Computed values

When ordered Cd0.5Zn0.5O (space group P3m1, No. 156) is calculated with MACE-MPA-0 (machine-learned potential), the elastic constant C44 is 20.05 GPa, the Hill-averaged Poisson ratio is 0.385, the polycrystalline longitudinal elastic wave velocity vl is 4.861 km/s, the S-wave velocity of the polycrystalline material is 2.105 km/s and the Debye temperature ΘD from the average sound velocity is 289.7 K. We ran DFT (PBEsol) on Mo3In (space group Fm-3m, No. 225) and found that its elastic constant C44 is 88.49 GPa and its Hill-averaged Poisson ratio is 0.413. When ordered In0.5Ga0.5As (space group P3m1, No. 156) is calculated with SevenNet-l3i5+D3(BJ) (machine-learned potential), the elastic constant C44 is 21.75 GPa, the Hill-averaged Poisson ratio is 0.304, the Vickers hardness (empirical model) is 3.687 GPa, the polycrystalline longitudinal elastic wave velocity vl is 4.014 km/s, the S-wave velocity of the polycrystalline material is 2.128 km/s and the Debye temperature ΘD from the average sound velocity is 239.8 K. We ran PET-OMAD-S+D3(BJ) (machine-learned potential) on Ga3As2Bi (space group I-4m2, No. 119) (on the lattice of Ga3As2Sb) and found that its elastic constant C44 is 37.27 GPa, its Hill-averaged Poisson ratio is 0.327, its polycrystalline longitudinal elastic wave velocity vl is 4.005 km/s, its S-wave velocity of the polycrystalline material is 2.031 km/s and its Debye temperature ΘD from the average sound velocity is 235.7 K. We ran Stillinger-Weber (force field) on ordered Cd0.5Hg0.5Se0.5Te0.5 (space group I-4m2, No. 119) and found that its elastic constant C44 is 23.17 GPa, its Hill-averaged Poisson ratio is 0.315, its polycrystalline longitudinal elastic wave velocity vl is 3.225 km/s, its S-wave velocity of the polycrystalline material is 1.676 km/s and its Debye temperature ΘD from the average sound velocity is 178.2 K. As measured, W (Im-3m) has a C44 of 160.83 GPa (cubic, single crystal, 297 K), a Poisson's ratio of 0.27 (polycrystal, 298 K), a longitudinal speed of sound of 5200 m/s, or 5.2 km/s (typical value), a transverse speed of sound of 2870 m/s (bcc) and a Debye temperature of 400 K (calorimetric, low-temperature limit). When bcc tungsten is calculated with revPBE, the elastic constant C44 is 139.3 GPa, the Hill-averaged Poisson ratio is 0.294, the polycrystalline longitudinal elastic wave velocity vl is 5.169 km/s, the S-wave velocity of the polycrystalline material is 2.792 km/s and the Debye temperature ΘD from the average sound velocity is 365.9 K. As measured, TiN (Fm-3m) has a C44 of 170 GPa (cubic), a Poisson's ratio of 0.19 (cubic), a longitudinal speed of sound of 9.4 km/s (Brillouin scattering), a transverse speed of sound of 5.72 km/s (Brillouin scattering) and a Debye temperature of 636 K (B1, calorimetric, computed per mole of metal atoms, not per mole of all atoms, low-temperature specific heat). When rock salt titanium mononitride is calculated with DFT (PBEsol), the elastic constant C44 is 168.4 GPa, the Hill-averaged Poisson ratio is 0.230, the polycrystalline longitudinal elastic wave velocity vl is 10.11 km/s, the S-wave velocity of the polycrystalline material is 5.990 km/s and the Debye temperature ΘD from the average sound velocity is 937.6 K. We ran MACE-MPA-0 (machine-learned potential) on CoRh7Ru6 (space group P3m1, No. 156) and found that its elastic constant C44 is 130.1 GPa.